DFT results

At the PBEsol level, VSe [P63/mmc] shows a density of states within about 0.2 eV of the Fermi energy of 0.978 states/eV per atom, a mean Fermi velocity ⟨v_F⟩ of 2.242 10⁵ m/s, an electron spin polarization in an energy window around E_F of 44.91 % and a highest spin magnetic moment among all atomic sites of 1.723 Bohr magnetons.
At the WC level, the (100) surface of orthorhombic WTaGe4 [Cmmm, orthorhombic] (9.4 Å film) shows a density of states within about 0.2 eV of the Fermi energy of 0.620 states/eV per atom.
According to PBE+D3(BJ), the (100) surface of CuSe2 [Pnnm] (12.4 Å film) has a density of states within about 0.2 eV of the Fermi energy of 0.482 states/eV per atom.
At the r²SCAN level, monoclinic Fe6Mn [C2/m, monoclinic] shows a density of states within about 0.2 eV of the Fermi energy of 0.725 states/eV per atom, an electron spin polarization in an energy window around E_F of -58.32 % and a highest spin magnetic moment among all atomic sites of 3.063 Bohr magnetons.
At the PW91 level, rhombohedral ordered Hf0.5Zr0.5C [R-3m, rhombohedral] shows a density of states within about 0.2 eV of the Fermi energy of 0.146 states/eV per atom.
At the PBE level, cubic FeRu [Pm-3m, cubic] shows a density of states within about 0.2 eV of the Fermi energy of 1.422 states/eV per atom, a mean Fermi velocity ⟨v_F⟩ of 3.627 10⁵ m/s, an electron spin polarization in an energy window around E_F of -9.93 % and a highest spin magnetic moment among all atomic sites of 2.498 Bohr magnetons.
At the PBE level, TiNbCu2 [P2/m] shows a density of states within about 0.2 eV of the Fermi energy of 0.809 states/eV per atom.
At the r2SCAN+D3(BJ) level, the (010) surface of monoclinic In2Mg [C2/m, monoclinic] (8.7 Å film) shows a density of states within about 0.2 eV of the Fermi energy of 0.479 states/eV per atom.
At the PBEsol level, the (001) surface of B33 ZrNi [Cmcm] (10.1 Å film) shows a density of states within about 0.2 eV of the Fermi energy of 0.841 states/eV per atom.
According to r²SCAN, Zr2TaC3 [P-3m1] has a density of states within about 0.2 eV of the Fermi energy of 0.233 states/eV per atom.
At the PBE level, platinum (Pt) shows a density of states within about 0.2 eV of the Fermi energy of 1.891 states/eV per atom and a mean Fermi velocity ⟨v_F⟩ of 4.007 10⁵ m/s.
At the r²SCAN level, the (100) surface of orthorhombic NiPdGe [Pmn2_1, orthorhombic] (3.9 Å film) shows a density of states within about 0.2 eV of the Fermi energy of 0.891 states/eV per atom.